Compound & Space group & System & Method & Remark & Result \\
\hline
InAl2As2Sb & Cm & on the lattice of InAl2P2Sb & DFT-PBEsol & - & hole mass (harmonic mean over directions) 0.181 m_e; shear modulus (Hill average) 30.94 GPa; Young's modulus (Hill average) 82.47 GPa; Poisson's ratio (Hill average) 0.333; longitudinal speed of sound in a polycrystal 4.987 km/s \\
PN$_2$Cl$_5$ & P1 & under 1.5 GPa pressure & rev-vdW-DF2 & - & hole mass (harmonic mean over directions) 2.892 m_e \\
C$_{10}$H$_{10}$O$_4$S$_2$ & P$\bar{1}$ & under 2 GPa pressure & SCAN & - & hole mass (harmonic mean over directions) 1.359 m_e \\
Ba$_2$AgSbO$_6$ & I4/m & under uniaxial strain of -2.4% in the [001] direction & HLE17 & - & hole mass (harmonic mean over directions) 2.051 m_e \\
Li$_{12}$As$_2$BiP & Imm2 & under uniaxial strain of -2.4% in the [010] direction & r2SCAN+D4 & doubtful & hole mass (harmonic mean over directions) 0.437 m_e \\
As4Te3S3 & Cm & +1.2% biaxial strain in the (001) plane & rev-vdW-DF2 & - & hole mass (harmonic mean over directions) 0.841 m_e; energy relative to the unstrained cell 1.432 meV/atom; mean in-plane stress, positive in tension 0.771 GPa \\
Hf3ZrO8 & R-3m & at 15 GPa & DFT-PBEsol & - & hole mass (harmonic mean over directions) 0.699 m_e \\
2H-ScCuO$_2$ & - & uniaxial ε_[0001] = +1.5%, ε$_⊥$ = 0 & DFT-PBEsol & doubtful & hole mass (harmonic mean over directions) 1.980 m_e \\